{"compound": "HfZr2Se6", "space_group": "P-3m1", "system": "v_{Se} defect", "method": "the study of a defect in HSE06 (in r²SCAN+rVV10's lattice)", "distance of the deepest anion-vacancy transition level from the closest band edge in HSE06 [eV]": 0.40}
{"compound": "Ca3MoO6", "space_group": "R-3", "system": "v_{O} defect", "method": "the study of a defect in HSE06 (with r²SCAN's lattice and size correction)", "distance of the deepest anion-vacancy transition level from the closest band edge in HSE06 [eV]": 0.93}